Computed values

KMgAs (P4/nmm) by r²SCAN+rVV10 => volume 26 Å³/atom
K<sub>2</sub>PdBrF<sub>3</sub> (Amm2) by hybrid DFT (HSE06) => calculated least direct gap 2.49 eV